Simulation summary

crystal, system, functional, remark, isotropic ¹⁷⁷Hf hyperfine coupling a [MHz], axial ¹⁷⁷Hf hyperfine coupling b (A∥ = a + 2b) [MHz]
m-HfO₂, "As_Hf, charge 0, spin 1/2, about C1 symmetry, nucleus: Hf with 7 O at 2.03 to 2.24 Å, 3.69 Å from the atom with the most spin", PBEsol on HSE06 geometries, this charge is never the stable one; the isotropic part lacks core polarization, 11.4, 1.50